tetragonal Ag2MnSnSe4 [I-42m] by SevenNet-l3i5 (machine-learned potential) → softest optical mode frequency at q = 0 (negative if unstable) 34.33 cm-1
monoclinic LaSeS [Cm] by HSE06 hybrid DFT (remark: doubtful: it includes the strain energy of another functional's geometry) → mixing energy relative to LaSe2 and LaS2 in the Immm structure 17.42 meV/atom
tetragonal LuZrTi2P2 [I4mm], -1.5% (001) biaxial strain by r2SCAN meta-GGA → unit-cell parameter a 3.689 angstrom, cell parameter along the c axis 14.73 angstrom, crystallographic density D_x 7.019 g/cc, mean nearest-neighbor separation 2.651 angstrom, shortest bond length from Ti to its first coordination sphere 2.609 angstrom, maximum first-shell bond length around titanium 2.635 angstrom
monoclinic Ag3AlIn2Te6 [C2] by r2SCAN meta-GGA → CBM effective mass 0.08 mₑ
trigonal NbReSSe3 [P3m1] by r2SCAN+rVV10 (remark: doubtful: the cells may be in different spin or electronic states, so their differences needn't come from the stated change) → near-Fermi-level density of states (DOS, window half-width ≈ 0.2 eV) 0.530 states/eV per atom
cubic NaKSe [F-43m] by PBEsol+D3(BJ) → calculated E_g 1.83 eV
Sc3InO [Pmmm] by rev-vdW-DF2 → calculated E_g 0.00 eV
rhombohedral WTe2 (tungsten ditelluride) [R3m] by HSE06 hybrid DFT → calculated direct band gap 1.473 eV
cubic LaFeF6 [Fm-3m], +1.6% (110) biaxial strain by HSE06 hybrid DFT → crystallographic density D_x 3.249 g/cc, mean nearest-neighbor separation 1.992 angstrom, shortest bond length from Fe to its first coordination sphere 1.937 angstrom, maximum first-shell bond length around iron 1.962 angstrom, relative change in the (110) interplanar spacing -1.579 %
Gd3GaO [Pm-3m] by PBEsol+U (remark: not the ground state) → near-Fermi-level density of states (DOS, window half-width ≈ 0.2 eV) 0.508 states/eV per atom, spin polarization near the Fermi level 29.75 %, largest atomic spin magnetic moment 6.989 μ_B
orthorhombic Be2CdZnTe2Se2 [Pmm2] by r2SCAN meta-GGA (remark: without LO-TO splitting) → highest-frequency Γ mode without LO–TO splitting 468 cm-1
N2S3O [Cc], at 2 GPa by HSE06+D3(BJ) (remark: without LO-TO splitting) → highest-frequency Γ mode without LO–TO splitting 1123 cm-1